Computed values

Q: What does optB88-vdW give for a sheet of HfZrSnSe5S?
A: The mixing enthalpy ΔH_mix with respect to HfZrSnSe6 and HfZrSnS6 in the same 2D structure is -5.948 meV per atom.